Simulation summary

1. O vacancy in amorphous In–Zn–O with a cation ratio In:Zn of 1:2, average over sites: HISS + transition-state theory with r2SCAN prefactors (remark: a learned potential made the glass; not checked against measurements; only 11 of 28 sites gave a value; in r2SCAN it would probably ionise first at most sites; a larger cell would probably lower r2SCAN's barrier at most sites) log10(k/s⁻¹) for the lowest-barrier vacancy jump at 100 °C, q = 0 -14.2, log10(k/s⁻¹) for the lowest-barrier vacancy jump at 250 °C, q = 0 -6.1, log10(k/s⁻¹) for the lowest-barrier vacancy jump at 400 °C, q = 0 -1.6
2. pair of hydrogen atoms in a single oxygen vacancy in a-InGaZnO4 at a low density of 4.75 g/cm³, average over sites: DD-PBE0 + transition-state theory with r2SCAN prefactors (remark: a learned potential made the glass; not checked against measurements) common logarithm of the jump frequency in s⁻¹ for the lowest-barrier H migration step among metal cations, charge state 0, at 100 °C 3.9, common logarithm of the jump frequency in s⁻¹ for the lowest-barrier H migration step among metal cations, charge state 0, at 250 °C 6.5, common logarithm of the jump frequency in s⁻¹ for the lowest-barrier H migration step among metal cations, charge state 0, at 400 °C 8.0
3. V_O filled by two H in amorphous Ga-Zn-O, Ga:Zn = 2:1, average over sites: HSE06 + transition-state theory with r2SCAN prefactors (remark: a learned potential made the glass; not checked against measurements) common logarithm of the jump frequency in s⁻¹ for the lowest-barrier H migration step among metal cations, charge state 0, at 100 °C 2.1, common logarithm of the jump frequency in s⁻¹ for the lowest-barrier H migration step among metal cations, charge state 0, at 250 °C 5.3, common logarithm of the jump frequency in s⁻¹ for the lowest-barrier H migration step among metal cations, charge state 0, at 400 °C 7.0
4. interstitial H in amorphous In-Ga-Zn oxide (In:Ga:Zn = 5:1:3), mean over sites: HISS + transition-state theory with r2SCAN prefactors (remark: a learned potential made the glass; not checked against measurements; only 4 of 24 sites gave a value; in r2SCAN it would probably ionise first at some sites; a larger cell would probably lower r2SCAN's barrier at most sites) lg(k/s⁻¹) at 100 °C of the lowest-barrier reaction turning metal-bound H into hydroxyl, q = -1 -1.5, lg(k/s⁻¹) at 250 °C of the lowest-barrier reaction turning metal-bound H into hydroxyl, q = -1 2.7, lg(k/s⁻¹) at 400 °C of the lowest-barrier reaction turning metal-bound H into hydroxyl, q = -1 5.1
5. two H trapped at one O vacancy in amorphous In–Ga–Zn–O with an In:Ga:Zn cation ratio of 1:3:6, average over sites: HSE06 (relaxed in HSE06) + transition-state theory with r2SCAN prefactors (remark: a learned potential made the glass; not checked against measurements; a larger cell would probably lower r2SCAN's barrier at some sites) log₁₀(k/s⁻¹), 2 M–H → H2 via the lowest barrier, charge state 0, 100 °C -4.0, log₁₀(k/s⁻¹), 2 M–H → H2 via the lowest barrier, charge state 0, 250 °C 1.0, log₁₀(k/s⁻¹), 2 M–H → H2 via the lowest barrier, charge state 0, 400 °C 3.7
6. O vacancy in amorphous In–Zn–O with a cation ratio In:Zn of 1:1, average over sites: HISS + transition-state theory with r2SCAN prefactors (remark: a learned potential made the glass; not checked against measurements) log10(k/s⁻¹) for the lowest-barrier vacancy jump at 100 °C, q = +2 4.2, log10(k/s⁻¹) for the lowest-barrier vacancy jump at 250 °C, q = +2 6.5, log10(k/s⁻¹) for the lowest-barrier vacancy jump at 400 °C, q = +2 8.0
7. H_O (one H on an O site) in amorphous Ga2O3, average over sites: r2SCAN + transition-state theory (remark: a learned potential made the glass; not checked against measurements) lg(k/s⁻¹) at 100 °C of the lowest-barrier reaction turning metal-bound H into hydroxyl, q = +1 -4.2, lg(k/s⁻¹) at 250 °C of the lowest-barrier reaction turning metal-bound H into hydroxyl, q = +1 0.7, lg(k/s⁻¹) at 400 °C of the lowest-barrier reaction turning metal-bound H into hydroxyl, q = +1 3.5
8. amorphous In-Zn-O (In:Zn = 5:1) containing one interstitial H2 molecule, averaged over sites neighbouring voids: DD-PBE0 + transition-state theory with r2SCAN prefactors (remark: a learned potential made the glass; not checked against measurements) log10 of the lowest-barrier hop rate per second for H2 migration, charge 0, at 100 °C 0.4, log10 of the lowest-barrier hop rate per second for H2 migration, charge 0, at 250 °C 3.8, log10 of the lowest-barrier hop rate per second for H2 migration, charge 0, at 400 °C 5.7